formula  symmetry  case  theory  remark  result
tetragonal P4mm PbTiO₃(001) ferroelectric capacitor with Fe(001) electrodes under short-circuit boundary conditions  -  ferroelectric thickness 17 cation layers, PbO terminal planes, bcc iron contacts strained to match the film, ideally abrupt interfaces, one domain  r²SCAN+rVV10  not checked against measurements; carriers spilled into the film in r2SCAN+rVV10, so barriers and fields reflect a pinned band edge, not the interface  normal component of the zero-field polarisation for the structure at the film's mid-thickness 82.7 μC/cm²; electric flux density at the center of the film 81.5 μC/cm²
amorphous mixed oxide of indium, gallium and zinc in the atomic proportions 3:1:1  -  O atom (of a hydroxyl; neighbours Zn at 1.96 Å (which has 4 O), Zn at 2.06 Å (4 O), In at 2.22 Å (6 O); H at 0.984 Å; 0.98 Å from the defect) at interstitial H (charge +1; as a hydroxyl; nearest metals Zn at 2.4 Å, Zn at 2.4 Å, In at 2.7 Å, In at 2.9 Å and Ga at 3.0 Å)  LAK on r²SCAN geometries  such values missed their lab check; a learned potential made the glass  NQCC C_Q for ¹⁷O -5.18 MHz; EFG asymmetry parameter η 0.31
gas-phase protolysis Ni(CH2CHCH2)Cp + CH3CH2OH → Ni(CH2CHCH2)(CH3CH2O) + CpH  -  -  ωB97X-D3(BJ)  -  length of the newly formed Ni–O bond in the first product 1.74 Å; Mayer bond order of the new Ni-O bond in the first product 0.89; q_Hirshfeld(Ni) in product 1 0.19 e; interatomic distance R(H-C) of the newly created bond in the second product 1.11 Å; Mayer bond order (MBO) of the newly formed H–C bond in the second product 0.92
AlAs₈Ga₇  F4̄3m  point defect Na_Al, ordered alloy  r²SCAN with HSE06 band edges  a further charge may be stable  maximum stable charge state 0.00 e; q_min (lowest stable charge state) -2 e
monoclinic ZrO2  P21/c  C on O's site next to Si on Zr's site, charge +1, spin 1/2, on the O site with 4 Zr at a mean 2.21 Å, about C1 symmetry, nucleus: Zr with 7 O at 2.02 to 2.41 Å, 3.39 Å from the atom with the most spin  HSE06 hybrid DFT  this charge is never the stable one; the isotropic part is numerically unsure by about 3 MHz; the isotropic part lacks core polarization  ⁹¹Zr Fermi contact term A_iso -6.26 MHz
O vacancy with added S near the amorphous HfO₂/amorphous SiO₂ interface  -  at a depth of 0.3 Å in amorphous HfO₂ from interface 1  HISS  one site in one model; shallow levels aren't counted; the passivant doesn't stay bonded at the defect; includes a wider rearrangement of the stack; a more oxidized form may be more stable; a charge that is stable in HSE06 wasn't tried in r2SCAN  energetically favored charge state with the Fermi level at the top of the valence band of amorphous HfO₂ 6 e; stable charge state with the Fermi level at the conduction band minimum of a-HfO₂ -2 e
sinoite (N₂OSi₂)  -  P_Si–P_Si, charge +1, spin 1/2, about C1 symmetry, nucleus: O with 1 P at 1.50 Å, 2.22 Å from the atom with the most spin  HSE06 hybrid DFT  this charge is never the stable one  smallest-magnitude principal value of the ¹⁷O hyperfine tensor -207 MHz; ¹⁷O A-tensor eigenvalue of intermediate magnitude -207 MHz; oxygen-17 hyperfine interaction tensor eigenvalue farthest from zero -280 MHz; core spin-polarisation contribution to A_iso(¹⁷O) 17.0 MHz
Ti_3 cluster on 1L-WS₂  -  putative global minimum, unreacted with the surface  r²SCAN+rVV10  this method missed its lab check; the intact adatom is only metastable; rests on an intact structure that is metastable against reacting with the surface  cluster binding energy per atom vs. separated adatoms on the surface (positive = bound) 1.28 eV; dissociation energy for loss of one atom as an isolated adatom 2.71 eV
α-Al2O3  R-3c  Ga on Al's site next to a vacancy of O, net spin 0 μB at charge +2 and 1 μB at charge +1, in a metastable form at charge +2  HISS  one charge is never the lowest (negative U); such values missed their lab check  PL FWHM (0 K, electron capture, initial charge +2) 0.69 eV; PL FWHM (0 K, hole capture, initial charge +1) 0.70 eV
(101) surface of α-cristobalite SiO₂ with a single-silanol density of 4.9 nm⁻²  -  etch step (*NH)(*O)2SiF + HF(g) + H2O(g) → (*NH)(*O)SiF2 + *OH + H2O(g) (HF breaking the Si-O back bond, with H2O as the proton's relay; NH in place of one of the site's O neighbours), in-plane cell area of 1.63 nm²  transition-state theory on HSE06-D3(BJ)//r²SCAN+rVV10  r2SCAN+rVV10 missed its lab check on barriers; the products lie above the transition state; this method's largest rise lies between other states  log10 k (k in s⁻¹, reaction from the adsorbed state, 25 °C) -12.1; log10 k (k in s⁻¹, reaction from the adsorbed state, 250 °C) -2.0; log10 k (k in s⁻¹, reaction from the adsorbed state, 600 °C) 3.4
tetragonal P42/nmc Hf₀.₂₅Zr₀.₇₅O₂ with Si substituting 6.25% of the cations  -  zero pressure, one Zr₂₃Hf₇Si₂O₆₄ SQS  GGA-PBEsol  the same calculation in r2SCAN+rVV10 missed its lab check; a more distorted form of the stress-free polar phase is lower  relative energy (polar Pca2_1 phase = 0) -25.6 meV per formula unit
B on Si's site with added H near the interface of Si4O5N2 on Si(001)  -  3.5 Å into the Si from interface 1  r2SCAN meta-GGA  one site in one model; not checked against measurements  binding energy (positive = bound) relative to interstitial H located 5.5 Å into the Si, with the Fermi level at the Si valence band maximum 1.05 eV; energy gained on trapping H from an interstitial site 5.5 Å deep in the Si with E_F at Si midgap 1.05 eV; energy gained on trapping H from an interstitial site 5.5 Å deep in the Si with E_F at the bottom of the Si conduction band 0.74 eV
one N2 molecule on free-standing monolayer 1H-MoS2 with two S vacancies, one in each face and as close as they can be  -  -  r²SCAN+rVV10  r2SCAN+rVV10 missed its lab check on the few such cases measured; the molecule can also react with the sheet  E_ads (physisorption, negative = bound) -0.145 eV
zinc-blende InP  F-43m  Cu on In's site, net spin 1 μB at charge -1 and 0 μB at charge -2  r2SCAN meta-GGA  from an extrapolated curve; such barriers missed their lab check, and real ones can be far lower  classical hole trapping barrier from configuration-coordinate potential energy curves, defect charge -2 before capture 0.67 eV
CH₃OH on MeCp-covered Rh(111) (MeCp coverage 1.9 nm⁻²)  -  A = 1.57 nm²  optB88-vdW//rev-vdW-DF2  the same calculation in rev-vdW-DF2 missed its lab check on clean surfaces  adsorption energy E_ads (negative = bound) -0.59 eV
a-InGaZnO₄ at a low density of 4.75 g/cm³  -  O atom (bonded to 2 In and 2 Zn; 2.86 Å from the defect) at an O vacancy holding two H (charge 0; as two H on metals; the missing O was bonded to 1 In and 3 Zn; nearest metals Zn at 1.8 Å, In at 1.9 Å, Zn at 2.0 Å, Zn at 3.2 Å and Zn at 3.2 Å)  LAK on r²SCAN geometries  such values missed their lab check; a learned potential made the glass; includes a lasting rearrangement of the glass  NQCC C_Q for ¹⁷O 1.97 MHz